Simulation summary

Al₂BAs₃(100) surface in I4̄m2, d_slab = 7.5 Å / N12-SX / electron affinity 4.30 eV